Simulation summary

clean Ru(0001), H2 adsorbed on a full inhibitor layer of methanesulfonic acid (bound by MeSO3H → CH3SO3* + ½ H2; 5.7 per nm²), 1.57 nm² supercell by transition-state theory on optB88-vdW//r2SCAN+rVV10 (remark: r2SCAN+rVV10 missed its lab check on layers' densities and losses; the reference surface relaxed to a lower form) => Arrhenius activation energy of molecular desorption (250 °C) 0.46 eV, log10 of the rate constant of molecular desorption in s⁻¹ (150 °C) 9.3, log10 of the rate constant of molecular desorption in s⁻¹ (250 °C) 10.4, log10 of the rate constant of molecular desorption in s⁻¹ (350 °C) 11.1, log10 of the rate constant of molecular desorption in s⁻¹ (450 °C) 11.6
amorphous Si3N4 with 4.3 NH2 and 4.3 NH per nm², bis(acetylacetonato)dioxomolybdenum adsorbed on a full inhibitor layer of acetic acid (bound by AcOH + NH2* → C2H3O2* + NH3; 4.3 per nm²), less one molecule per cell,, 1.16 nm² cell by transition-state theory on HSE06-D3(BJ)//r2SCAN+rVV10 (remark: not checked against measurements; crowded by its periodic images; one patch of a glass that a learned potential made; the slab has a lower form; with estimated vibrations) => Arrhenius activation energy of molecular desorption (250 °C) 1.03 eV, log10 of the rate constant of molecular desorption in s⁻¹ (150 °C) 6.3, log10 of the rate constant of molecular desorption in s⁻¹ (250 °C) 8.7, log10 of the rate constant of molecular desorption in s⁻¹ (350 °C) 10.2
a-HfO2 slab with 6.7 surface OH per nm², HfCl4 adsorbed on a full inhibitor layer of hexanethiol (bound by HexSH + OH* → C6H13S* + H2O; 4.2 per nm²), less one molecule per cell,, 1.19 nm² supercell by transition-state theory on r2SCAN+rVV10 (remark: not checked against measurements; one patch of a glass that a learned potential made; with estimated vibrations) => Arrhenius activation energy of molecular desorption (250 °C) 1.84 eV, log10 of the prefactor of molecular desorption in s⁻¹ (250 °C) 17.8, log10 of the rate constant of molecular desorption in s⁻¹ (150 °C) -4.2, log10 of the rate constant of molecular desorption in s⁻¹ (250 °C) 0.0, log10 of the rate constant of molecular desorption in s⁻¹ (350 °C) 2.9
a-SiO2 slab with 4.1 surface OH per nm², WF6 adsorbed, 1.45 nm² supercell by transition-state theory on ωB97M-V//r2SCAN+rVV10 (remark: not checked against measurements; one patch of a glass that a learned potential made; the slab has a lower form) => Arrhenius activation energy of molecular desorption (250 °C) 0.44 eV, log10 of the rate constant of molecular desorption in s⁻¹ (150 °C) 10.4, log10 of the rate constant of molecular desorption in s⁻¹ (250 °C) 11.5, log10 of the rate constant of molecular desorption in s⁻¹ (350 °C) 12.1, log10 of the rate constant of molecular desorption in s⁻¹ (450 °C) 12.6
amorphous Al2O3 with 7.2 OH per nm², bis(ethylcyclopentadienyl)ruthenium adsorbed on a full inhibitor layer of acetic acid (bound by AcOH + OH* → C2H3O2* + H2O; 5.4 per nm²), less one molecule per cell,, 1.11 nm² cell by transition-state theory on rev-vdW-DF2//r2SCAN+rVV10 (remark: not checked against measurements; one patch of a glass that a learned potential made; the reference layer relaxed to a lower form; the slab has a lower form; with estimated vibrations) => Arrhenius activation energy of molecular desorption (250 °C) 0.68 eV, log10 of the rate constant of molecular desorption in s⁻¹ (150 °C) 10.1, log10 of the rate constant of molecular desorption in s⁻¹ (250 °C) 11.7, log10 of the rate constant of molecular desorption in s⁻¹ (350 °C) 12.7
clean W(110), isopropoxodimethylaluminium adsorbed on a full inhibitor layer of acetic acid (bound by AcOH → C2H3O2* + ½ H2; 7.4 per nm²), 1.48 nm² supercell by transition-state theory on rev-vdW-DF2//r2SCAN+rVV10 (remark: not checked against measurements; with estimated vibrations) => Arrhenius activation energy of molecular desorption (250 °C) 1.26 eV, log10 of the rate constant of molecular desorption in s⁻¹ (150 °C) 4.8, log10 of the rate constant of molecular desorption in s⁻¹ (250 °C) 7.7, log10 of the rate constant of molecular desorption in s⁻¹ (350 °C) 9.7
a-TiO2 slab with 4.1 surface OH per nm², tetrakis(dimethylamido)titanium adsorbed, 1.46 nm² supercell by transition-state theory on optB88-vdW//r2SCAN+rVV10 (remark: not checked against measurements; one patch of a glass that a learned potential made) => Arrhenius activation energy of molecular desorption (250 °C) 1.66 eV, log10 of the rate constant of molecular desorption in s⁻¹ (150 °C) 4.6, log10 of the rate constant of molecular desorption in s⁻¹ (250 °C) 8.4, log10 of the rate constant of molecular desorption in s⁻¹ (350 °C) 10.9, log10 of the rate constant of molecular desorption in s⁻¹ (450 °C) 12.7
pristine C54-TiSi2(001), H2 adsorbed, 1.57 nm² supercell by transition-state theory on rev-vdW-DF2//r2SCAN+rVV10 (remark: not checked against measurements; the slab has a lower form) => Arrhenius activation energy of molecular desorption (250 °C) 0.29 eV, log10 of the rate constant of molecular desorption in s⁻¹ (150 °C) 11.2, log10 of the rate constant of molecular desorption in s⁻¹ (250 °C) 11.9, log10 of the rate constant of molecular desorption in s⁻¹ (350 °C) 12.3, log10 of the rate constant of molecular desorption in s⁻¹ (450 °C) 12.7
clean Mo(110), MoCl5 adsorbed on a full inhibitor layer of trimethoxy(phenyl)silane (bound by SiPh(OMe)3 → SiC9H13O3* + ½ H2; 1.3 per nm²), less one molecule per cell,, 1.54 nm² supercell by transition-state theory on rev-vdW-DF2//r2SCAN+rVV10 (remark: not checked against measurements; a better pose may have been missed; the adsorbed precursor is ionized, so this holds only at about one per cell; with estimated vibrations) => Arrhenius activation energy of molecular desorption (400 °C) 0.85 eV, log10 of the rate constant of molecular desorption in s⁻¹ (250 °C) 8.6, log10 of the rate constant of molecular desorption in s⁻¹ (400 °C) 10.5, log10 of the rate constant of molecular desorption in s⁻¹ (550 °C) 11.6
bare TiN(100) slab, bis(ethylcyclopentadienyl)ruthenium adsorbed on a full inhibitor layer of hexafluoroacetylacetone (enol) (bound by Hhfac → C5HO2F6* + ½ H2; 2.8 per nm²), less one molecule per cell,, 1.78 nm² supercell by transition-state theory on r2SCAN+rVV10 (remark: not checked against measurements; its electronic state is in doubt; with estimated vibrations) => Arrhenius activation energy of molecular desorption (250 °C) 0.57 eV, log10 of the prefactor of molecular desorption in s⁻¹ (250 °C) 18.2, log10 of the rate constant of molecular desorption in s⁻¹ (150 °C) 11.5, log10 of the rate constant of molecular desorption in s⁻¹ (250 °C) 12.8
bare Cu(111), RuO4 adsorbed on a full inhibitor layer of butanethiol (bound by BuSH → C4H9S* + ½ H2; 6.1 per nm²), less one molecule per cell,, 1.48 nm² cell by transition-state theory on optB88-vdW//r2SCAN+rVV10 (remark: not checked against measurements; its electronic state is in doubt; with estimated vibrations) => Arrhenius activation energy of molecular desorption (250 °C) 2.55 eV, log10 of the rate constant of molecular desorption in s⁻¹ (150 °C) -13.4, log10 of the rate constant of molecular desorption in s⁻¹ (250 °C) -7.6, log10 of the rate constant of molecular desorption in s⁻¹ (350 °C) -3.6